Calculated properties

crystal; space group; case; functional; remark; result
Mn6ZnSnC2; P4/mmm; -; GGA-PBEsol; -; V/N 11.1 Å3/atom
cadmium mercury zinc sulfide Cd2HgZn3S6; P3m1, #156; -; MACE-MPA-0+D3(BJ) (machine-learned potential); -; formation enthalpy -0.66 eV/atom
Zn2SSe; P3m1; -; DFT-LDA; -; V/N 20.1 Å3/atom
Ag2AuSn; Pmm2; -; RPBE; -; formation enthalpy -0.05 eV/atom
MgZnTe2; R3m; -; HSE06+D3(BJ)-ATM+SOC; -; theoretical electronic band gap 2.05 eV
chalcopyrite NaPN2; I-42d; -2.4% biaxial strain in the (001) plane, other dimensions held; GGA-PBEsol; without LO-TO splitting; highest Γ-point phonon frequency 1123 cm⁻¹
Zn2SnSiO6; R3, #146; -; PBE+D3(BJ); -; electron band mass 0.25 mₑ
Mg3Zn2O5; Immm; -; PBE+D3(BJ); -; formation enthalpy -2.44 eV/atom